- IrO₂F (Cc), at 300 K: r²SCAN cubic forces at classical thermal displacements percent of harmonic 16, four phonon percent of heat carrying phonons scattering 4, tunnelling percent of conductivity 1
- Eu₄OCl₆ (P6₃mc): r2SCAN+rVV10 and HSE06 largest shear thickness coupling k2 1.3 %, largest clamped film e31f 0.18 C/m², largest harvesting figure 0.44 GPa
- CuP2 (P21/c): r²SCAN mean phonon frequency (Cu) 138 cm-1, mean phonon frequency (P) 321 cm-1
- CuCd₂InS₄ (I4̄2m), conduction electrons: HSE06+SOC Seebeck coefficient at 600 K (doping 1e+18 per cm³) -352 μV/K, Seebeck coefficient at 600 K (doping 1e+19 per cm³) -169 μV/K, Seebeck coefficient at 600 K (doping 1e+20 per cm³) -54 μV/K
- Heusler Co₂FeSi: GGA-PBEsol current weighted mean free path at 300 K 17 nm, currents spin polarisation towards the majority 95 %
- 3R-AgScO₂: r²SCAN rms displacement along one axis at 0 K (Ag) 0.044 Å, rms displacement along one axis at 0 K (Sc) 0.042 Å, rms displacement along one axis at 0 K (O) 0.053 Å
- dinickel phosphide (Ni₂P) (P6̄2m): r²SCAN plasma energy 3.8 eV, root mean square Fermi speed 0.30 ×10⁶ m/s, coupling weighted logarithmic mean phonon energy 15 meV, coupling weighted root mean square phonon energy 21 meV, lambda times mean square phonon energy 220 meV², phonon energy below which half of lambda lies 16 meV
- ZnGaAlTe₂Se₂ (P1): r2SCAN+rVV10 and r2SCAN (remark: signs depend on the cell's orientation) piezoelectric strain coefficient (d21) -0.1 pC/N, piezoelectric strain coefficient (d22) 0.2 pC/N, piezoelectric strain coefficient (d23) 0.2 pC/N, piezoelectric strain coefficient (d24) -0.6 pC/N, piezoelectric strain coefficient (d25) -1.7 pC/N, piezoelectric strain coefficient (d26) 0.6 pC/N
- Ca₃F₇ (C2/m): r²SCAN (remark: without LO-TO splitting) highest zone-center phonon 406 cm-1
- Co2VO3(PO4) (Cm): r2SCAN+U and HSE06 elastic constant (C11) 194 GPa, elastic constant (C12) 85.8 GPa, elastic constant (C13) 103 GPa, elastic constant (C22) 179 GPa, elastic constant (C23) 116 GPa, elastic constant (C33) 203 GPa
- Ba₂SnSb₂ (Cmc2₁): r2SCAN+rVV10 (remark: without LO-TO splitting) highest zone-center phonon 161 cm-1
- InGaO₃ (R3̄): r²SCAN electron Frohlich coupling 1.02, electron polaron binding 75 meV, electron polaron mass 0.26 m_e, mean longitudinal polar phonon 73 meV